Simulation summary

crystal, case, method, remark, principal ¹³⁷Ba hyperfine value (smallest in size) [MHz], principal ¹³⁷Ba hyperfine value (middle in size) [MHz], principal ¹³⁷Ba hyperfine value (largest in size) [MHz]
m-HfO2, "Ba substituting for Hf neighboring Li in an interstitial position, charge 0, spin 1/2, about C1 symmetry, nucleus: Ba with 8 O at 2.37 to 3.21 Å, part of the defect, 4.41 Å from the atom with the most spin", HSE06, this charge is never the stable one; the isotropic part lacks core polarization, 30.6, 30.9, 81.1